Calculated properties

Substitutional nitrogen on the oxygen site (N_O) in zircon (ZrSiO4) (charge +2, spin 1/2, about C1 symmetry, nucleus: O with 1 Si at 1.60 Å and 2 Zr at 2.16 to 2.32 Å, 2.8 Å from the atom with the most spin) was studied in HSE06 (remark: a lower, rearranged state exists), where its local p-channel spin population (PAW-sphere projection) equals 0.022 electrons.
Within optB88-vdW//rev-vdW-DF2, *N2H4 → *NH2NH + *H on CH2CHCH2*-precovered Ir(111), 2.9 CH2CHCH2* nm⁻² (in-plane cell area 1.03 nm²) (remark: the same calculation in rev-vdW-DF2 missed its lab check on clean surfaces' barriers) is found to have an activation energy from the adsorbed reactant of 0.75 eV and a change in transition-state energy from the clean surface, with both energies relative to the gas of 0.61 eV.
An In atom (bonded to 5 O; to 6 O without the defect; 3.91 Å from the defect) at an O vacancy (charge +2; the missing O was bonded to 3 In and 1 Zn; nearest metals Zn at 2.1 Å, In at 2.5 Å, In at 2.6 Å, In at 2.8 Å and Zn at 3.1 Å) in amorphous oxide with a metal composition of In:Ga:Zn = 5:1:3 was studied in r²SCAN (remark: not checked against measurements; a learned potential made the glass; includes a lasting rearrangement of the glass; without the cell's charged background, about 0.2 eV higher per unit of positive charge; with the core hole its sign may differ), where its initial-state In 1s binding energy relative to the average for indium in the defect-free film equals -0.12 eV and its initial-state In 1s core-level shift (CLS) from the same atom's binding energy in the pristine structure equals -0.10 eV.
Within r2SCAN+rVV10, a gain peak (mostly the antisymmetric deformation of CH3 bonded to C) in the infrared difference spectrum (after less before, reacting groups only, field normal to the surface, 20 cm-1 line width) of the step EtSH → SEt* + H* (EtSH dissociates at a bond to H) on pristine Mo(110) slab (in-plane cell area of 1.1 nm²) (remark: not checked against measurements; the product may have lower forms) is found to have a height-matched single-line IR intensity gained per simulation cell of 3.3 km/mol.